First-principles data

- SiCl2 adsorbed on Si-terminated tetragonal MoSi2(112) precovered with 7.3 N per nm², 1.24 nm² cell: rev-vdW-DF2 (remark: the surface itself rearranges; the layer has a lower arrangement that the search missed; may include a further rebuilding of the surface) shortest Si_ads–Si_surf distance 2.39 Å, r(Cl–Si) within the adsorbate 2.08 Å
- SiHF adsorbed on Ni/Si-terminated NiSi(010) (axes b < a < c): rev-vdW-DF2 shortest Si_ads–Si_surf distance 2.29 Å, d_min(Si–Ni), adsorbate Si to surface Ni 2.52 Å, d_min(H–Ni), adsorbate H to surface Ni 1.69 Å, r(F–Si) within the adsorbate 1.61 Å, r(Si–H) within the adsorbate 1.60 Å
- Si-terminated C49-TiSi2(021) slab (cell edges a < c < b) with adsorbed SiF2CH3: rev-vdW-DF2 shortest Si_ads–Si_surf distance 2.34 Å, r(C–H) within the adsorbate 1.10 Å, r(C–Si) within the adsorbate 1.85 Å, d_max(Si-F) within the adsorbate 1.63 Å
- SiCl2SiCl3/t-WSi2(112) (Si-terminated): rev-vdW-DF2 (remark: some starts fell apart, so it may be short-lived) shortest Si_ads–Si_surf distance 2.34 Å, d_max(Cl-Si) within the adsorbate 2.08 Å, r(Si–Si) within the adsorbate 2.35 Å
- SiF2CH3 on Si-terminated NiSi2(111): rev-vdW-DF2 shortest Si_ads–Si_surf distance 2.35 Å, r(C–H) within the adsorbate 1.10 Å, r(C–Si) within the adsorbate 1.85 Å, r(Si–F) within the adsorbate 1.61 Å
- cyclo[CH(SiCl)CHCHCHCH] adsorbed on Si-terminated ZrSi2(021) (axes c < a < b): rev-vdW-DF2 shortest Si_ads–Si_surf distance 2.39 Å, d_min(Si–Zr), adsorbate Si to surface Zr 2.84 Å, d_min(C–Si), adsorbate C to surface Si 1.97 Å, r(Cl–Si) within the adsorbate 2.11 Å, r(Si–C) within the adsorbate 1.94 Å, largest C-C bond length inside the adsorbate 1.56 Å
- SiH adsorbed on Si-terminated NbSi2(10-12): rev-vdW-DF2 shortest Si_ads–Si_surf distance 2.42 Å, d_min(Si–Nb), adsorbate Si to surface Nb 2.69 Å, r(Si–H) within the adsorbate 1.50 Å